Computed values

Compound; Space group; System; experiment; Method; Remark; Result
spinel CdIn2O4; Fd-3m; -; -; r2SCAN+rVV10; -; net moment 0.00 μB per atom
SrAlSiN3; P21; -; -; diffusion Monte Carlo on cohesion (with LDA's fixed nodes); -; cohesive energy by diffusion Monte Carlo 5.521 eV per atom
YIr2P; I41/amd; -; -; r2SCAN; -; net moment 0.00 μB per atom
YAlSe3; Ama2; -; -; diffusion Monte Carlo on cohesion (with LDA's fixed nodes); -; cohesive energy by diffusion Monte Carlo 4.71 eV per atom
CsAlS2; I4/mcm; -; -; AFQMC on cohesion (with the RPA's size correction); -; "cohesive energy by AFQMC 4.056 eV per atom; share of the cohesive energy that comes from correlation 34 %"
KTl2ScF6 (2 1 0); Fm-3m; -; -; r2SCAN; perhaps lowered by a distortion; surface energy 0.24 J/m²
Li3RhAl4; Im-3m; -; -; r2SCAN; -; "shear modulus 62 GPa; Young's modulus 151 GPa"
LaCo2AsN; Cmcm; -; -; r2SCAN; -; bulk modulus 139 GPa
KYTe2; R-3m; -; -; the RPA on the bulk modulus (on r2SCAN's orbitals); -; bulk modulus by the RPA 33.4 GPa
NaAgF4; I4/mcm; -; -; G₀W₀@r2SCAN, before the exciton; -; calculated band gap by G0W0, before the exciton 5.15 eV
TlUO3; Pm-3m; -; -; HSE06; -; calculated band gap 3.58 eV
SnV3O8; P1; -; -; G₀W₀@HSE06; -; "least direct gap within one spin by G0W0 from HSE06 2.54 eV; splitting of the conduction edge between the spins by G0W0 from HSE06 0.29 eV; band gap by G0W0 from HSE06 2.50 eV; splitting of the valence edge between the spins by G0W0 from HSE06 1.55 eV"
Mg5P8; C2/m; -; -; HSE06; -; calculated least direct gap 1.35 eV
AgSn2Te3 (0001); P-3m1; -; -; r2SCAN; -; work function 4.85 eV
TaRuBe4; F-43m; -; -; r2SCAN; -; "shear modulus 152 GPa; Young's modulus 365 GPa"
magnesium orthovanadate; Cmce; -; -; r2SCAN+rVV10; -; energy of formation -2.88 eV per atom
cupric oxide; P42/mmc; -; CuO (C2/c): formation enthalpy = -37.2 kcal/mol (298 K); r2SCAN; -; energy of formation -0.76 eV per atom
Er2Tc3Os; P63/mmc; -; -; r2SCAN; -; volume 17.8 Å³ per atom
Gd5Pb3; P63/mcm; -; -; r2SCAN; -; "shear modulus 34 GPa; Young's modulus 85 GPa"
BaV10O15; Cmce; -; -; r2SCAN+U; -; energy of formation -2.56 eV per atom
K4CdAs2; R-3m; -; -; a fit to the RPA's screening (on r2SCAN's bands); -; inverse range of the screening 1.03 Å⁻¹
Nb3Al2; P4/mbm; -; -; the RPA on formation and cohesion (on r2SCAN's orbitals); -; "cohesive energy by the RPA 5.77 eV per atom; formation energy by the RPA -0.306 eV per atom"
Mn3Ga4 (0 1 0); C2/m; -; -; r2SCAN; -; surface energy 1.16 J/m²
Nb3Si2; P4/mbm; -; -; r2SCAN; -; energy of formation -0.70 eV per atom
ytterbium(III) sulfide; Ia-3; -; -; r2SCAN; -; energy of formation -2.02 eV per atom
Al2SnO4; Ama2; -; -; r2SCAN+rVV10; -; "density 4.06 g/cm³; energy above competing phases 108 meV/atom; cohesive energy 5.91 eV/atom"
ZrFe5Si3 (11-20); P63/m; -; -; r2SCAN; -; surface energy 2.25 J/m²
Tl2MoF5; C2/c; -; -; HSE06; -; "largest atomic moment 1.71 μB; magnetisation 0.00 T; lead of parallel spins over the best other order -12 meV per magnetic atom"
HfNiSi; Pnma; -; -; r2SCAN; -; net moment 0.00 μB per atom
BaZrTe3; Pnma; -; -; r2SCAN+rVV10; -; net moment 0.00 μB per atom
Nb4CoSi (2 1 1); P4/mcc; ISPIN = 1; -; r2SCAN; -; surface energy 2.53 J/m²
post-spinel NaMn2O4; -; -; -; HSE06; -; calculated band gap 1.99 eV